r²SCAN gives Tl2TiCl6 (Fm-3m) a calculated band gap E_g of 2.33 eV.
r2SCAN+rVV10 gives BaInAlSe₄ (I222, No. 23) an atomic volume of 29.7 Å^3/atom.
GGA-PBE predicts that CaIrSn₃ (I4mm, No. 107) has a formation energy per atom of -0.38 eV/atom.
r2SCAN+rVV10 gives PbZrF₆ (Cmme, No. 67) a theoretical density of 6.19 g/cm^3, an E_hull (compound itself excluded from the hull) of -8 meV per atom and an atomisation energy per atom of 5.36 eV/atom. When PbZrF6 (Cmme) is measured, the density is 5.9 g/cm³.
r²SCAN gives corundum-type Ti2O3 (R-3c) an E_hull (compound itself excluded from the hull) of -22 meV per atom and a total DOS at the Fermi energy of 0.21 per eV per atom.
rev-vdW-DF2 predicts that SiTe₂ (C222, No. 21) has an atomic volume of 33.9 Å^3/atom.
r²SCAN gives KInGe₂O₆ (C2/c, No. 15) a formation energy per atom of -1.91 eV/atom.
r2SCANh predicts that NaLi₂BeAlS₄ (Pc, No. 7) has a formation energy per atom of -1.30 eV/atom.
r²SCAN gives Pt₂Sn₄Bi₃ (R-3m, No. 166) a shear modulus G of 16 GPa and a modulus of elasticity of 44 GPa.
r2SCAN+rVV10 gives NaGdBr₄ (P-1, No. 2) a theoretical density of 4.73 g/cm^3, an E_hull (compound itself excluded from the hull) of 19 meV per atom and an atomisation energy per atom of 3.88 eV/atom.
GGA-PBE gives ScHf2O6 (P42/mnm) an atomic volume of 12.9 Å^3/atom.
r2SCAN+D4 predicts that C₂N₄TeS (Pc, No. 7) has an atomic volume of 16.8 Å^3/atom.